Calculated properties

BiCdSb in P1 was studied in r²SCAN+rVV10, where its worst-axis resistivity scaling figure of merit ρ_0 × λ equals 19.5 ×10⁻¹⁶ Ω m².

MnO5S in P-1 was studied in HSE06, where its calculated bandgap energy equals 0.87 eV.

C14H10Au2CuN6 in P21/c was studied in r²SCAN+rVV10, where its E above hull equals 299 meV per atom, its E_coh per atom equals 5.07 eV per atom, its volumetric mass density equals 2.97 g/cm3 and its formation energy E_f calculated with spin–orbit coupling (SOC) equals 0.138 eV per atom.

CsUBr5 in C2/c was studied in r²SCAN+U, where its effective mass of electrons equals 34.00 m_e.

Within r2SCAN, VRh2Ir in Ama2 is found to have a minimum vanadium–iridium bond distance d_min of 2.65 Å and a minimum vanadium–rhodium bond distance d_min of 2.65 Å.

Re5Nd12C15 in P-62m was studied in r2SCAN, where its N(E_F) with SOC equals 0.21 per eV per atom.

GaCuIr2 in Fm-3m was studied in r2SCAN, where its calculated bandgap energy equals 0.00 eV.

Within r²SCAN+U, MgNbMoO6 in P42nm is found to have a minimum molybdenum–oxygen bond distance d_min of 1.90 Å, a minimum niobium–oxygen bond distance d_min of 1.93 Å and a minimum magnesium–oxygen bond distance d_min of 2.02 Å.

CoAgF5 in C2/c was studied in r²SCAN+U, where its largest spin magnetic moment in an atom-centered sphere equals 3.05 μ_B, its splitting between spin-up and spin-down bands averaged over the top 1 eV of filled states equals 0.021 eV, its average spin splitting in the lowest 1 eV of unoccupied states equals 0.014 eV and its min E(other magnetic orders) − min E(altermagnetic orders) equals 13 meV per magnetic atom.

AlMg11Ba in C2/m was studied in r2SCAN, where its ε″ (interband, 3 eV) equals 5.0 and its ε″ (interband, 5 eV) equals 1.2.

Within r2SCAN, BaTh(PO4)2 in C2 is found to have an energy offset between the first and second valence bands of 0.07 eV.

MgCsBr3 in P63/mmc was studied in r²SCAN+rVV10, where its ratio of bulk to shear moduli (K/G) equals 2.23, its compressional wave velocity equals 2.66 km s⁻¹, its transverse acoustic velocity equals 1.41 km s⁻¹, its average sound speed v_avg equals 1.57 km s⁻¹, its Debye temperature T_D equals 148 K and its lower limit of lattice thermal conductivity equals 0.30 W m-1 K-1.